trigonal Al3 Bi1 La2 O9 (P3̄m1, No. 164) by GGA-PBE (remark: doubtful) -> electron effective mass 0.46 m_e
SiGe (Pmma) by GGA-PBEsol (remark: doubtful) -> electron effective mass 0.27 m_e
Hf2SnSiO8 (I-4m2) by GGA-PBE -> electron effective mass 0.54 m_e
trigonal ordered In₀.₂₅Ga₀.₇₅Te (P3m1, No. 156) by r²SCAN+D3(BJ) -> electron effective mass 0.33 m_e
orthorhombic ordered Ge₀.₃Si₀.₇ (Imm2, No. 44) by GFN1-xTB (tight binding) -> electron effective mass 0.32 m_e
hexagonal H1 Se1 Y1 (P6̄m2, No. 187), (0001) plane strained biaxially by +1.5%, remaining dimensions unchanged by mBJ+SOC -> electron effective mass 0.32 m_e
orthorhombic P2 Se5 (Fdd2, No. 43), -1.2% (100) biaxial strain by optB88-vdW (remark: doubtful: the gap is so narrow that the bands may be inverted) -> electron effective mass 0.98 m_e
rhombohedral ordered Sc₀.₆In₀.₄N (R3̄m, No. 166), -1.5% (0001) biaxial strain by GGA-PBEsol -> electron effective mass 0.57 m_e
orthorhombic B5 In1 N6 (Amm2, No. 38) by DFT-LDA -> electron effective mass 0.65 m_e
HfWO5 (Pmn21) by r²SCAN -> electron effective mass 0.77 m_e
monoclinic O6 Si2 Sn1 (C2, No. 5), (001) plane strained biaxially by -2.4%, remaining dimensions unchanged by GGA-PBE -> electron effective mass 0.57 m_e
α-WO₃ (P4/nmm, No. 129), under +3% shear between [001] and [110] by WC (remark: doubtful) -> electron effective mass 0.24 m_e [experiment: unstrained WO3 (P21/c): electron mass = 0.9 m_e (298 K, approximate value)]
hexagonal BN, +2.4% (0001) biaxial strain by DFT-LDA -> electron effective mass 0.51 m_e
cubic Al1 Cs2 F6 Na1 (Fm3̄m, No. 225), at the lattice parameters of Cs₂NaFeF₆ by DFT-LDA -> electron effective mass 0.45 m_e
tetragonal Ba3 O1 P2 Zn1 (P4/mmm, No. 123) by GGA-PBE -> electron effective mass 0.46 m_e
ZrSiC2 (P63mc) by GLLB-SC -> electron effective mass 0.53 m_e
orthorhombic ordered In₀.₅Ga₀.₅P₀.₇₅As₀.₂₅ (Pmm2, No. 25), uniaxial ε_[100] = +2%, ε⊥ = 0 by GGA-PBEsol -> electron effective mass 0.05 m_e
monoclinic B3 N2 P1 (Cm, No. 8), under uniaxial strain of -2.4% in the [010] direction by DFT-LDA -> electron effective mass 0.48 m_e
PtZrTiS6, sheet by GGA-PBE -> electron effective mass 1.37 m_e
orthorhombic Cs1 O1 S1 Sc1 (Pmm2, No. 25) by PW91 (remark: doubtful) -> electron effective mass 0.52 m_e
tetragonal Al1 Nb1 O6 Pb2 (P4/mmm, No. 123) by GGA-PBEsol (remark: doubtful) -> electron effective mass 0.41 m_e
orthorhombic ordered AgCl₀.₆I₀.₄ (Immm, No. 71), (001) plane strained biaxially by +3%, remaining dimensions unchanged by GFN1-xTB (tight binding) -> electron effective mass 0.61 m_e
orthorhombic O5 Ta2 (Cmmm, No. 65) by r²SCAN (remark: doubtful) -> electron effective mass 0.43 m_e
LiBS2 (R3m) by GGA-PBEsol -> electron effective mass 0.44 m_e